Zr4S4Te3Se, sheet, on the lattice of Sn4S4Te3Se | HSE | calculated band-gap energy: 0.4 eV
TiW₂HfSi₄ (space group No. 6), (001) in-plane biaxial strain of +1% | GGA-PBEsol | unit-cell edge length a: 4.918 Å | unit-cell parameter b: 4.054 Å | length of lattice vector c: 6.032 Å | volumetric mass density: 9.756 g/cm^3 | average nearest-neighbor distance: 2.551 Å | distance from titanium to the closest atom in its first coordination shell: 2.616 Å
AlGaIn₂O₆ (space group No. 146), (0001) in-plane biaxial strain of +2% | GGA-PBEsol | (0001) out-of-plane strain: -1.564 %
ZrTiO4 (space group P2/c), +2.4% biaxial strain in the (001) plane | PET-OMat-S (machine-learned potential) | V/N: 13 A^3/atom
HfTi₂BaO₆ (space group No. 123) | GGA-PBEsol | V/N: 12 A^3/atom
CaSrO4 (space group I422), +3% uniaxial strain along [001] | CHGNet 0.3.0 (machine-learned potential) | V/N: 13 A^3/atom
α-quartz SiO2 (space group P3221), -0.5% biaxial strain in the (0001) plane | GGA-PBEsol | (0001) out-of-plane strain: 0.105 %
MgSn3 (space group Cmmm), on the lattice of MgIn3 | GGA-PBEsol | average nearest-neighbor distance: 3.207 Å | mean distance d_avg of the 12 nearest atoms from the Sn site: 3.237 Å